First-principles data

- CsAsO3 (Pbcm), neutral O vacancy, O-rich: r2SCAN+rVV10 E<sub>form</sub> 1.70 eV
- orthorhombic Ga1 Ge1 Nb1 (Fdd2, orthorhombic), (113) slab: r2SCAN surface energy per unit area 1.74 J/m2
- orthorhombic Ge (germanium) (P222, orthorhombic): r2SCAN+rVV10 formation energy 0.16 eV atom⁻¹
- trigonal Ag2 Au4 Pt3 (P-3m1, trigonal), (01-13) slab: r2SCAN+rVV10 work function φ 5.23 eV
- tetragonal Si1 Te4 Y5 (I4/m, tetragonal): r2SCAN+rVV10 incompressibility 66 GPa
- monoclinic Be1 S3 Zn2 (Cc, monoclinic): HSE06 calculated min. direct gap 4.33 eV
- Li2GeSe3 (Cmc21), element: Se: r2SCAN average Se 3d5/2 screening shift 0.93 eV
- rhombohedral K1 La12 Mo1 O24 Sn2 (R-3, rhombohedral): r2SCAN incompressibility 117 GPa
- monoclinic Se4 Ti1 V1 (P2/m, monoclinic): r2SCAN+rVV10 exfoliation energy per unit area 22.5 meV/Å²
- orthorhombic Li3 O6 Sb1 Sr2 (Fddd, orthorhombic): r2SCAN ρ 4.59 g/cm3, decomposition energy ΔE<sub>d</sub> (compound minus competing phases) 106 meV per atom, atomisation energy per atom 4.61 eV atom⁻¹
- Ni(NO3)2 (Pa-3): r2SCAN+U+rVV10 incompressibility 59 GPa
- trigonal As1 Cd2 Se2 Y1 (P-3m1, trigonal): r2SCAN+rVV10 modulus of rigidity (G) 17 GPa, Young's modulus of elasticity 46 GPa